Computed values

Formula, Symmetry, Functional, Energy of formation [eV per atom]
S2SeTeZn4, P4/mmm, DFT-PBEsol, -0.34
Cl6Fr2Te, Fm-3m, PET-MAD-S 1.6 (machine-learned potential), -1.55